| Formula | Space group | Method | Mean Bader atomic volume of scandium [Å^3] | Mean Bader atomic volume of gold [Å^3] | Mean Bader atomic volume of aluminum [Å^3] |
|---|---|---|---|---|---|
| Sc2Au8Al | Immm | r2SCAN meta-GGA | 10.2 | 21.4 | 6.3 |